Calculated properties

Calculations on an O atom (bonded to 2 Ga and 1 Zn; to 3 Ga and 1 Zn without the defect; 2.01 Å from the defect) at an O vacancy (charge +2; the missing O was bonded to 1 In, 1 Ga and 2 Zn; nearest metals Ga at 2.2 Å, In at 2.4 Å, Zn at 2.7 Å, Zn at 2.9 Å and Ga at 3.3 Å) in non-crystalline InGaZnO4 formed by cooling at 270 kelvin per picosecond with r2SCAN (remark: such values missed their lab check; a learned potential made the glass) yield a ¹⁷O NMR quadrupolar coupling parameter C_Q of 4.82 MHz and a η (EFG) of 0.26.